Simulation summary

[DFT-LDA] Cu4HfZn [F-43m]: N(E) within ~0.4 eV of EF = 0.282 states/eV per atom
[M06-SX] GeTe [P3m1]: N(E) within ~0.4 eV of EF = 0.066 states/eV per atom
[HSE] PdPt2Y [Cmmm]: N(E) within ~0.4 eV of EF = 0.445 states/eV per atom
[HSE] InSn [Fddd]: N(E) within ~0.4 eV of EF = 0.442 states/eV per atom
[r²SCAN] Pd2Sc2Zn [C2/m]: N(E) within ~0.4 eV of EF = 0.650 states/eV per atom
[HISS] Se4SnTaTe2Zr [Cm]: N(E) within ~0.4 eV of EF = 0.194 states/eV per atom
[HSE] C6La2Rh3Y [C2]: N(E) within ~0.4 eV of EF = 0.091 states/eV per atom, formation energy referenced to the Amm2 phases of YRhC2 and LaRhC2 = 14.28 meV/atom
[OFR2] As2PSc6Se3 [C2/m], ε_[100] = +2.4%, uniaxial: N(E) within ~0.4 eV of EF = 0.409 states/eV per atom, strain energy = 4.976 meV/atom, tension-positive uniaxial stress = 3.481 GPa
[r2SCAN+rVV10] Ta3NbAs4S4 [Pm]: N(E) within ~0.4 eV of EF = 0.576 states/eV per atom
[HISS+SOC] SrPtNi [Imma]: N(E) within ~0.4 eV of EF = 0.391 states/eV per atom
[DFT-LDA] SScSeY [Cm]: N(E) within ~0.4 eV of EF = 0.346 states/eV per atom
[HSE] RuV4W [P4/mmm]: N(E) within ~0.4 eV of EF = 0.532 states/eV per atom, highest Γ-point phonon frequency of the simulation cell = 364.0 cm⁻¹
[r²SCAN] Nb10GaGe [C2/m]: N(E) within ~0.4 eV of EF = 0.823 states/eV per atom, highest Γ-point phonon frequency of the simulation cell = 245.9 cm⁻¹, formation energy referenced to the Cmmm phases of Nb5Ge and Nb5Ga = -1.005 meV/atom
[HSE] Fe4GaZn [P-1]: N(E) within ~0.4 eV of EF = 0.313 states/eV per atom, spin polarization around the Fermi energy = -25.90 %, largest atomic spin magnetic moment = 2.997 μ_B
[GGA-PBEsol] Cd3CoO4 [Pmmm] (remark: doubtful: the run may have ended in a false, metastable or unconverged electronic or spin state): N(E) within ~0.4 eV of EF = 0.531 states/eV per atom, highest Γ-point phonon frequency of the simulation cell = 467.1 cm⁻¹
[GGA-PBEsol] Mg4Pd3AuAl2 [C2]: N(E) within ~0.4 eV of EF = 0.355 states/eV per atom, arithmetic mean of the Voigt and Reuss shear moduli = 37.77 GPa, Young's modulus (Voigt–Reuss–Hill average) = 99.61 GPa, highest Γ-point phonon frequency of the simulation cell = 393.1 cm⁻¹, formation energy referenced to the Immm phases of Mg2Pd2Al and Mg2Au2Al = -9.500 meV/atom, Poisson's ratio (Voigt–Reuss–Hill average) = 0.319